Calculated properties

At the Stillinger-Weber (force field) level, Hg1 S2 Zn1 (space group P3m1) (+3% [11-20] uniaxial strain) shows an elastic strain energy of 5.289 meV atom⁻¹ and an axial stress under uniaxial loading (tensile positive) of 2.541 GPa.

According to HSE06@PBE, Bi3 La1 O8 (space group Cm) ((100)-plane biaxial strain: +3%) has a theoretical direct gap E_g,dir of 2.137 eV.

At the DFT (PBEsol) level, LiZnC12 (space group P6/mmm) (+1.6% biaxial strain in the (11-20) plane, other dimensions held) shows a DOS near E_F (about ±0.4 eV) of 0.135 states/eV per atom.

At the DFT (PBEsol) level, Co3 Fe5 Pt2 (space group P4/mmm) ((001)-plane biaxial strain: -1%) shows a DOS near E_F (about ±0.2 eV) of 0.783 states/eV per atom, a near-E_F spin polarization of -55.04 %, a maximum atom-resolved spin moment of 2.882 μ_B, an elastic strain energy of 1.250 meV atom⁻¹ and an average in-plane stress (tensile positive) of -1.817 GPa.

According to RPBE, Ir5 Ni1 Ti4 (space group P4/mmm) (remark: doubtful) has a DOS near E_F (about ±0.2 eV) of 0.904 states/eV per atom and a maximum atom-resolved spin moment of 0.139 μ_B.

According to DFT-LDA, Cl2 I1 Li1 (space group R-3m) (remark: doubtful) has a directionally averaged hole effective mass (harmonic mean) of 1.179 m₀.

According to optB88-vdW, CrMn3O8 (space group C2/m) (+0.8% uniaxial strain along [001]) has a magnetic moment per atom of 0.09 μB per atom.

At the DFT (PBEsol) level, CoH (space group Fm-3m) shows an E_f of -0.07 eV atom⁻¹.